Simulation summary

| formula | symmetry | system | theory | remark | result | experimental value |
|---|---|---|---|---|---|---|
| Ga4AlAs4Sb | Imm2, #44 | - | PET-OMat-S (machine-learned potential) | - | G_Hill 36.02 GPa; VRH-averaged elastic modulus E 89.38 GPa | - |
| Hf2Ti3N5 | C2/m, #12 | Zr-on-Hf substitution, doped with 16.7% zirconium | PBEsol | - | a-axis lattice constant 10.19 Å; b-axis lattice constant 3.076 Å; c 7.500 Å; avg. dopant–NN distance (6 neighbors) 2.220 Å; volumetric strain based on volume per atom 0.290 % | - |
| beta-Si3N4 | P63/m | - | HSE06 | - | calculated E_g (direct) 5.936 eV | Si3N4 (γ, spinel, Fd-3m): band gap 5.05 eV |
| B2 CoFe | Pm-3m, #221 | - | LDA | - | average DOS within approximately ±0.2 eV of the Fermi level 0.864 states/eV per atom; avg. Fermi velocity v_F 3.340 10⁵ m/s; spin polarization near the Fermi level -61.33 %; maximum atom-resolved spin moment 2.690 μ_B | ordered moment 2.9 μB (for Fe, ordered alloy, neutron diffraction and magnetometer) |
| CdPbSSe (11-20) | R3m, #160 | d_slab = 6.1 Å | vdW-DF-C09 | - | ionization potential (IP) 5.24 eV | - |
| In5GaTe6 | - | freestanding sheet | rSCAN | - | EA 3.94 eV | - |
| manganese phosphide (100) | Pnma, #62 | d_slab = 7.8 Å | r²SCAN | doubtful | average DOS within approximately ±0.2 eV of the Fermi level 0.922 states/eV per atom | - |
| Sr3Ca5 | I4/mmm | - | r²SCAN+D3(BJ) | - | mean atomic volume 46.9 Å3/atom | - |
| α-cristobalite silica (001) | - | d_slab = 7.0 Å | MACE-MPA-0 (machine-learned potential) | - | surface energy 1.91 J/m^2 | SiO2 (phase not stated): mean surface energy 0.287 J/m² (surface free energy in vacuo) |
| Sn4S3Se5 | Pm | - | rev-vdW-DF2 | - | electron effective mass 0.28 m0 | - |
| Mn2ZnAl | P4/mmm, #123 | - | PBEsol | - | heat of formation -0.08 eV per atom | - |
| WNb | Cmmm | (100) surface, 8.0 Å film | PET-OMat-S (machine-learned potential) | - | surface energy 3.05 J/m^2 | - |
| SnSi2O6 | C2/c, #15 | neutral Si vacancy, 36-atom cell, μ_i = μ_i(pure element) | PBEsol | doubtful | formation energy E_f 15.80 eV | - |
| Mn3Sn | P63/mmc | (0001) surface, 4.3 Å film | PET-OMat-S (machine-learned potential) | - | surface energy 1.20 J/m^2 | - |
| CaGa2 | P63/mmc | (10-10) surface, 7.7 Å film | PBEsol | - | work function 4.54 eV | - |
| Hf3Si2 | P4/mbm, #127 | neutral Si vacancy, supercell of 30 atoms, under hafnium-rich conditions | r²SCAN | - | formation energy E_f 1.49 eV | - |
| SrCuNiAs2 | I-4m2, #119 | - | PET-OMat-S (machine-learned potential) | - | min. optical phonon freq. at Γ (imag. as negative) 30.87 1/cm | - |
| D019 Mg3Sn (0001) | - | d_slab = 12.9 Å | r²SCAN | - | surface energy 0.54 J/m^2 | - |
| In2GaAsP2 | Cc, #9 | - | PBEsol | - | direction-averaged hole mass m_h (harmonic mean) 0.097 m0; G_Hill 35.49 GPa; VRH-averaged elastic modulus E 90.63 GPa; highest zone-center phonon frequency of the computed cell 347.6 1/cm; mixing enthalpy with respect to Cc Ga3AsP2 and Cc In3AsP2 9.885 meV/atom; Poisson's ratio ν_H in the Hill approximation 0.277 | - |
| SnSi7Ge8 | Pm, #6 | neutral Si antisite on the Ge site (site 7 of 8), supercell of 32 atoms | mBJ | - | calculated widest DOS gap near the Fermi level E_F 0.787 eV; calculated energy gap between occupied and unoccupied states 0.787 eV | - |
| Ca3Ag3AsP2 | P-62m, #189 | - | PBEsol | - | G_Hill 46.03 GPa; VRH-averaged elastic modulus E 114.8 GPa; second-order elastic constant C11 131.5 GPa; second-order elastic constant C12 40.66 GPa; second-order elastic constant C13 50.57 GPa; second-order elastic constant C33 134.8 GPa | - |
| MgGa2P2 | P63/mmc | Y substituting for Mg, 25% Y | PBE | - | a-axis lattice constant 3.789 Å; c 16.18 Å; avg. dopant–NN distance (6 neighbors) 2.851 Å; volumetric strain based on volume per atom 2.163 % | - |
| C11b niobium disilicide (001) | I4/mmm, #139 | d_slab = 4.1 Å | PBE | - | calculated E_g 0.00 eV | bulk NbSi2 (P6222): band gap 0 eV (a metal, no gap) |
| hafnium titanate (110) | I41md, #109 | d_slab = 4.7 Å | HSE06 | - | calculated E_g (direct) 5.534 eV | - |
| GaSBr | Pmmn, #59 | - | PBE+D3(BJ) | - | a-axis lattice constant 3.542 Å; b-axis lattice constant 5.052 Å; c 7.667 Å; crystallographic density D_x 4.398 g cm⁻³; mean distance to the closest neighbouring atom 2.455 Å; average interlayer spacing 7.667 Å | - |
| HfTi2N3 | P-3m1 | (10-10) surface, 5.3 Å film | r²SCAN+SOC | doubtful: it includes the strain energy of another functional's geometry | surface energy 2.80 J/m^2 | - |
| CoF2 | P42/mnm | (001) surface, 6.4 Å film | PBEsol | - | surface energy 0.74 J/m^2 | - |
| V2RuIrO8 | P2/m, #10 | - | LDA | - | heat of formation -1.96 eV per atom | - |
| Sn2SiGe3 | P3m1 | In substituting for Sn (site 2 of 2), 5.56% In | PBEsol | - | a-axis lattice constant 4.179 Å; c 10.32 Å; avg. dopant–NN distance (4 neighbors) 2.584 Å; volumetric strain based on volume per atom -0.124 % | - |
| SnGeSSe | P21/m, #11 | - | rev-vdW-DF2 | - | heat of formation -0.43 eV per atom | - |
| TaAsCl | R3m, #160 | freestanding sheet, thickness of 3 layers | LDA | doubtful | work function 5.24 eV | - |
| tetragonal strontium nickel tungstate | - | vanadium-on-W substitution, on 1 of 4 sublattice sites | PBEsol | - | a-axis lattice constant 5.496 Å; c 7.789 Å; avg. dopant–NN distance (6 neighbors) 1.890 Å; volumetric strain based on volume per atom -2.320 % | - |